Simulation summary

r2SCAN meta-GGA gives an In atom (bonded to 6 O at 2.08 to 2.38 Å) in amorphous InGaZnO4 (defect-free, quenched sample 2) (remark: such values missed their lab check, which had only other elements; a learned potential made the glass) a quadrupole coupling C_Q of ¹¹⁵In of 187 MHz and a field-gradient asymmetry η of 0.74.